DFT results

With r2SCAN, we obtain for tetragonal GaZn<sub>2</sub>Nb (space group P4/mmm) (-0.75% [100] uniaxial strain) a unit-cell edge length c of 3.989 angstrom, a mass density of 8.165 g/cm^3, a mean nearest-neighbour (NN) spacing of 2.735 angstrom, a smallest first-neighbour distance of gallium of 2.735 angstrom, a largest Ga–ligand distance in the first coordination shell of 2.785 angstrom and a mean transverse normal strain of 0.199 %. With PET-OMAD-S (machine-learned potential), we obtain for tetragonal TaSe<sub>4</sub> (space group P4/mcc) a bulk modulus B<sub>0</sub> of 43 GPa. With LDA, we obtain for tetragonal AlCdMnAgO<sub>4</sub> (space group I-4) a formation energy from the elements of -1.68 eV per atom. Calculations on rhombohedral TaBiSr<sub>2</sub>O<sub>6</sub> (space group R-3) with r²SCAN+D3(BJ)-ATM (remark: doubtful) yield an electron effective mass of 0.84 m0. Calculations on rhombohedral BeRb<sub>2</sub>Cs<sub>2</sub>AsP (space group R3m) (+2.25% biaxial strain parallel to (0001), zero out-of-plane strain) with r²SCAN+D3(BJ)-ATM (remark: without LO-TO splitting) yield a highest Γ-point phonon frequency of 825 1/cm. Calculations on FrLiHgS2 (space group I-4m2) (+2.25% shear strain between [110] and [001]) with r²SCAN+D3(BJ) yield an E<sub>strain</sub> of 0.688 meV/atom and a shear component of the stress tensor of 0.377 GPa. With PBEsol, we obtain for monoclinic SnY<sub>2</sub>S<sub>4</sub> (space group C2/m) a mean atomic volume of 25.7 Å³/atom. Calculations on In5AlAs3Bi3 (space group P3m1) (-2% uniaxial strain along [11-20]) with PBEsol yield an E<sub>strain</sub> of 1.999 meV/atom and an axial stress under uniaxial loading (tensile positive) of -0.957 GPa.